| Compound | Space group | System | Theory | Remark | Result |
|---|---|---|---|---|---|
| CoNi3Si4 | R3 | - | BLYP | - | density of states N(E) averaged over approximately EF ± 0.2 eV 0.401 states/eV per atom |
| Heusler ScPd2In | Fm-3m | - | DFT (PBE) | - | density of states N(E) averaged over approximately EF ± 0.2 eV 0.513 states/eV per atom; mean Fermi velocity ⟨vF⟩ 6.373 10⁵ m/s; G_Hill 38.39 GPa; Hill-averaged Young's modulus 104.0 GPa; C11 144.8 GPa; C12 106.1 GPa |
| Ba2TiTaO6 | P4/mmm | -2.25% biaxial strain in the (001) plane, other dimensions held | DFT (PBE) | - | density of states N(E) averaged over approximately EF ± 0.2 eV 0.215 states/eV per atom; average in-plane stress (tensile positive) -10.71 GPa |
| ordered CrP0.5As0.5 | P-6m2 | - | DFT (PBEsol) | - | density of states N(E) averaged over approximately EF ± 0.2 eV 0.674 states/eV per atom; spin polarisation of the electronic states near the Fermi level 24.78 %; largest local magnetic moment (spin contribution) 2.079 μ_B |
| Mg2ZnGe | Cmcm | - | DFT (PBE) | doubtful | density of states N(E) averaged over approximately EF ± 0.2 eV 0.334 states/eV per atom |
| NbMoN2 | P-3m1 | -4.5% uniaxial strain along [0001] | DFT-LDA | - | density of states N(E) averaged over approximately EF ± 0.2 eV 0.395 states/eV per atom; mean Fermi velocity ⟨vF⟩ 5.880 10⁵ m/s |
| Pb2HfRuO6 | I4/m | - | r2SCAN meta-GGA | - | density of states N(E) averaged over approximately EF ± 0.2 eV 0.279 states/eV per atom; spin polarisation of the electronic states near the Fermi level -100 %; largest local magnetic moment (spin contribution) 1.418 μ_B |
| Co2AgCu | P-6m2 | - | r2SCAN meta-GGA | - | density of states N(E) averaged over approximately EF ± 0.2 eV 0.494 states/eV per atom; mean Fermi velocity ⟨vF⟩ 5.477 10⁵ m/s; spin polarisation of the electronic states near the Fermi level -44.79 %; largest local magnetic moment (spin contribution) 1.958 μ_B |
| ordered ReS0.5Se1.5 | P3m1 | - | DFT-LDA | - | density of states N(E) averaged over approximately EF ± 0.2 eV 0.724 states/eV per atom |
| TiCrO3 | R32 | +3% biaxial strain in the (0001) plane | DFT (PBE) | doubtful | density of states N(E) averaged over approximately EF ± 0.2 eV 0.292 states/eV per atom; spin polarisation of the electronic states near the Fermi level -58.36 % |
| Mo3Fe3Al2 | R-3m | on the lattice of Mo3Fe3Ga2 | DFT (PBEsol) | - | density of states N(E) averaged over approximately EF ± 0.2 eV 0.697 states/eV per atom; spin polarisation of the electronic states near the Fermi level 7.98 %; largest local magnetic moment (spin contribution) 1.947 μ_B |
| L12 TiZn3 | - | on the lattice of TiPd3 | DFT (PBEsol) | - | density of states N(E) averaged over approximately EF ± 0.2 eV 0.782 states/eV per atom; mean Fermi velocity ⟨vF⟩ 3.566 10⁵ m/s; G_Hill 47.30 GPa; Hill-averaged Young's modulus 124.2 GPa; C11 137.4 GPa; C12 97.50 GPa |
| Zr3CN2 | I4/mmm | - | WC | - | density of states N(E) averaged over approximately EF ± 0.2 eV 0.270 states/eV per atom |
| LuS | P63/mmc | - | DFT (PBE) | - | density of states N(E) averaged over approximately EF ± 0.2 eV 0.613 states/eV per atom; mean Fermi velocity ⟨vF⟩ 4.260 10⁵ m/s; G_Hill 52.23 GPa; Hill-averaged Young's modulus 133.5 GPa; energy relative to the rock-salt phase 91.85 meV atom⁻¹ |
| Ba2AsNbO6 | P4/mmm | - | DFT (PBE) | - | density of states N(E) averaged over approximately EF ± 0.2 eV 0.063 states/eV per atom |
| Ni3CuIn2 | P-6m2 | - | DFT (PBE) | - | density of states N(E) averaged over approximately EF ± 0.2 eV 0.552 states/eV per atom |
| VWS2Se2 | P3m1 | - | r2SCAN+rVV10 | - | density of states N(E) averaged over approximately EF ± 0.2 eV 0.126 states/eV per atom; spin polarisation of the electronic states near the Fermi level -53.73 %; largest local magnetic moment (spin contribution) 1.010 μ_B |
| Ca2AuAgSb4 | P-4m2 | - | vdW-DF-cx+U | - | density of states N(E) averaged over approximately EF ± 0.2 eV 0.471 states/eV per atom |
| AuIn2Sn2 | Aea2 | +3% biaxial strain in the (001) plane | r2SCAN meta-GGA | doubtful | density of states N(E) averaged over approximately EF ± 0.2 eV 0.445 states/eV per atom |
| Nb2Ti2CN3 | Cmmm | - | DFT (PBEsol) | - | density of states N(E) averaged over approximately EF ± 0.2 eV 0.395 states/eV per atom |
| ordered Sn0.5Ge0.5Pb3 | P-42m | - | r2SCAN meta-GGA | - | density of states N(E) averaged over approximately EF ± 0.2 eV 0.219 states/eV per atom |
| CsCl-type AuMg | - | +3.6% uniaxial strain along [001] | DFT (PBEsol) | - | density of states N(E) averaged over approximately EF ± 0.2 eV 0.288 states/eV per atom; mean Fermi velocity ⟨vF⟩ 13.34 10⁵ m/s |
| PbSiGe2 | Pmm2 | - | r2SCAN meta-GGA | - | density of states N(E) averaged over approximately EF ± 0.2 eV 0.045 states/eV per atom |
| NbN | Fm-3m | - | DFT-LDA | - | density of states N(E) averaged over approximately EF ± 0.2 eV 0.449 states/eV per atom; mean Fermi velocity ⟨vF⟩ 8.740 10⁵ m/s; energy per atom referenced to the WC-type structure 192.7 meV atom⁻¹ |